Computed values

At the r2SCAN meta-GGA level, Ni at the Σ13 (510)[001] symmetric tilt grain boundary in fcc Cu (substituting for Cu 3.5 Å from the boundary plane, one solute atom per 0.98 nm²) (remark: this method missed its lab check) shows a solute segregation energy, referenced to a substitutional site in bulk Cu (negative values favour segregation) of 0.02 eV.
According to RPBE on r2SCAN+rVV10 geometries, a ferroelectric o-phase (Pca21) Hf0.5Zr0.5O2 (001) layer between two grounded Mo (110) contacts (8 cation planes thick, ordered alloy, bcc Mo strained to fit the film, abrupt single-domain model, polarization counted from cubic fluorite, with Zr in place of all the outermost cations at its top interface, polarized away from the top interface) (remark: the same calculation in HSE06 missed its lab check) has an electron barrier Φe at the interface with negative bound polarization charge of 1.62 eV, an electron barrier height for polarization directed toward the interface of 1.34 eV, a Φp (P pointing away from the interface) of 2.53 eV and a p-type SBH (polarization into the interface) of 2.82 eV.
At the HSE06+D3(BJ)//r2SCAN+rVV10 level, the Ni_6 cluster on α-cristobalite SiO2(101) (2.4 OSiMe3/nm², 2.4 OH/nm²) (best structure from the search, no reaction with the substrate) (remark: the same calculation in r2SCAN+rVV10 missed its lab check; may include a change of the surface itself; an atom lies within the surface; rests on an intact structure that is metastable against reacting with the surface; the program warned about an electronic state) shows a binding energy per atom relative to free atoms (positive = bound) of 1.95 eV and a reaction energy for dissociation into adsorbed fragments of 4 and 2 atoms of 1.51 eV.
At the r2SCAN meta-GGA level, an ordered alloy with Hf substituting for 1 of 16 Ru atoms in Ru in P63/mmc (electrically neutral P-6m2 cell of Ru15Hf, tensile test along [0001], fully relaxed apart from the imposed strain) (remark: run without spin, though a magnetic state lies lower at the highest stress) shows a [2-1-10] lateral strain at a longitudinal tensile strain of 1% of -0.2 %, a [2-1-10] lateral strain at a longitudinal tensile strain of 2.5% of -0.6 %, a [2-1-10] lateral strain at a longitudinal tensile strain of 5% of -1.1 %, a [2-1-10] lateral strain at a longitudinal tensile strain of 7.5% of -1.5 %, a [2-1-10] lateral strain at a longitudinal tensile strain of 10% of -1.9 % and a [2-1-10] lateral strain at a longitudinal tensile strain of 12.5% of -2.4 %.